With r²SCAN+rVV10 with HSE06 band edges, we obtain for CaTa4O11(11-22) contacted by TbZn(100) (remark: this method failed a lab check: a barrier's change between two metals on one substrate; 4f levels left out) an electron Schottky barrier of 0.83 eV and a hole Schottky barrier of 4.12 eV.

Calculations on an amorphous Al0.8Si0.2O0.97N0.42 gate dielectric on 4H-SiC with r²SCAN with hybrid band edges (remark: a learned potential made the glass; this method failed a lab check: barrier for electrons) yield a ΔEc (barrier for electrons) of 1.249 eV.

Calculations on PtBi2 on 4H-SiC(0001) with r²SCAN with HSE06 band edges (remark: this method failed its lab check) yield an electron Schottky barrier of 1.53 eV and a hole Schottky barrier of 1.61 eV.

Calculations on ScH2 on AlN(10-10) with r²SCAN with HSE06 band edges (remark: this method failed its lab check) yield an electron Schottky barrier of 2.34 eV and a hole Schottky barrier of 3.27 eV.

Calculations on Si→Ge substitution at the CoSi2(001)/Si(001) interface (7-fold coordination model) (at a coverage of 1.69 × 10¹⁴ atoms cm⁻²) with HSE06 (remark: an idealized interface; the same calculation in r2SCAN failed its lab check) yield a barrier height for electrons (ΦB,n) of 0.68 eV and a p-type SBH of 0.47 eV.

Calculations on orthorhombic perovskite-type CaZrO3(001) with a CoAl(110) overlayer with r²SCAN+rVV10 with HSE06 band edges yield an electron Schottky barrier of 1.86 eV.

With r²SCAN with hybrid band edges, we obtain for an amorphous Be0.9Mg0.1O gate dielectric on GaN (remark: a learned potential made the glass; this method failed a lab check: barrier for electrons) a ΔEc (barrier for electrons) of 3.015 eV.

With r²SCAN with HSE06 band edges, we obtain for the BaSi/Si(111) interface, with Ge segregated at the interface (remark: this method failed its lab check) an electron Schottky barrier of 0.57 eV and a hole Schottky barrier of 0.55 eV.